Calculated properties

Crystal & System & Theory & Remark & Result \\
\hline
a-Ta2O5 with an OH site density of 4.7 sites/nm² & bis(ethylcyclopentadienyl)ruthenium adsorbed on a full inhibitor layer of bis(dimethylamino)dimethylsilane (bound by SiMe2(NMe2)2 + H* → SiC4H12N* + C2H7N; 3.1 per nm²), less one molecule per cell,, surface cell area 1.27 nm² & transition-state theory on optB88-vdW//r²SCAN+rVV10 & not checked against measurements; one patch of a glass that a learned potential made; the slab has a lower form; with estimated vibrations & Arrhenius activation energy for molecular desorption (250 °C) 0.86 eV; log10 of the rate coefficient for molecular desorption in s⁻¹ at 150 °C 7.9; log10 of the rate coefficient for molecular desorption in s⁻¹ at 250 °C 9.9; log10 of the rate coefficient for molecular desorption in s⁻¹ at 350 °C 11.2 \\
Lu,Ta-codoped polar orthorhombic HfO2 (Pca2₁) with 3.12% Lu and 3.12% Ta on the cation sites & fully relaxed, one Hf30LuTaO64 special quasirandom structure (SQS), single-domain, x_1 along the long axis and x_3 along P, with P referenced to fluorite & r2SCAN meta-GGA & not checked against measurements & elastic stiffness constant C11 379 GPa; elastic stiffness constant C22 413 GPa; elastic stiffness constant C33 405 GPa; elastic stiffness constant C23 132 GPa; elastic stiffness constant C13 109 GPa; elastic stiffness constant C12 144 GPa \\
C2H6(ads) → C2H5(ads) + H(ads) on the Pt(111) surface & - & rev-vdW-DF2 & not checked against measurements & ΔrE for separately adsorbed species -0.20 eV \\
amorphous SiO2 surface with 4.1 F atoms per nm² & reaction F* + BuSH → SBu* + HF (BuSH = butanethiol), 1.45 nm² periodic slab, gas held at 10 Pa & transition-state theory on HSE06-D3(BJ)//r²SCAN+rVV10 & r2SCAN+rVV10 missed its lab check on sticking probabilities; one patch of a glass that a learned potential made; the slab has a lower form; with estimated vibrations & log10(r_net / s⁻¹) per site at 150 °C, competing reactions neglected -13.9; log10(r_net / s⁻¹) per site at 250 °C, competing reactions neglected -11.3; log10(r_net / s⁻¹) per site at 350 °C, competing reactions neglected -9.6; log10(r_net / s⁻¹) per site at 450 °C, competing reactions neglected -8.3 \\
gas-phase reaction Ga(OEt)3 + NH3 → Ga(NH2)(OEt)2 + EtOH & - & ωB97M-V//PBE0-D3(BJ) & not checked against measurements; the saddle lies below the separated products; the reactants first form a complex; the barrier from the reactants' complex may be much higher & one-step barrier height in enthalpy at 298 K with respect to the free reactants -23.8 kJ mol⁻¹; ΔG‡ (298 K, 1 bar), one step, relative to separated reactants 21 kJ mol⁻¹; ΔG‡ (500 K, 1 bar), one step, relative to separated reactants 52 kJ mol⁻¹; ΔG‡ (700 K, 1 bar), one step, relative to separated reactants 82 kJ mol⁻¹ \\
water-induced Si–Si bond scission in the SiH(SiH3)2-SiH3 cluster model of silicon in aqueous solution & direct mechanism in pure water, no adduct, 3 extra explicit H2O & ωB97M-V/SMD//B3LYP-D4 & this method missed its lab check & electronic complexation energy (reactant complex minus separated reactants) -18.7 kJ mol⁻¹; electronic energy of the first transition state relative to the separated reactants (Si-O forms, Si-Si breaks and H transfer) 102.1 kJ/mol; ΔE_elec of the intermediate (bond ruptured, new substituent on the central atom) relative to infinitely separated reactants 96.5 kJ mol⁻¹; electronic energy of the second transition state (2 hydrogen transfers) with respect to the isolated reactants 104.2 kJ mol⁻¹; relative electronic energy of the product complex (separated reactants set to zero) -67.5 kJ mol⁻¹ \\
the gas-phase protolysis Mo(CH2CHCH2)Cp(CO)2 + HCOOH → Mo(HCOO)Cp(CO)2 + CH3CHCH2 & - & ωB97M-V//ωB97X-D3(BJ) & - & κ_Eckart (highest TS, 100 °C) 1.1; κ_Eckart (highest TS, 200 °C) 1.1; κ_Eckart (highest TS, 300 °C) 1.1; κ_Eckart (highest TS, 400 °C) 1 \\
silylation channel of the gas-phase Rh(CH2CHCH2)(CO)2 + Si2H6 reaction leading to Rh(SiH3)(CO)2 + SiH3CH2CHCH2 & - & ωB97M-V//ωB97X-D3(BJ) & not checked against measurements & reaction enthalpy ΔHr (298 K) 52.2 kJ mol⁻¹; reaction Gibbs energy ΔrG at 100 °C and 1 bar 37.4 kJ mol⁻¹; reaction Gibbs energy ΔrG at 200 °C and 1 bar 34.0 kJ mol⁻¹; reaction Gibbs energy ΔrG at 300 °C and 1 bar 30.8 kJ mol⁻¹; reaction Gibbs energy ΔrG at 400 °C and 1 bar 27.6 kJ mol⁻¹ \\